With r2SCAN+rVV10, we obtain for initially bare GaAs(110), after adsorbing 17.7 Br per nm² (1.35 nm² cell) (remark: a lower structure may exist; a rebuilt layer, which a real surface needn't reach; from a provisional projection) an ICOHP averaged over the bonds from added Br to its Ga neighbours (2 bonded, one or more over 0.6 Å higher than the Br) of -3.91 eV and a mean bromine–gallium bond order from ICOBI for added bromine that is 2-fold coordinated by gallium and sits over 0.6 Å below at least one of those atoms of 0.58.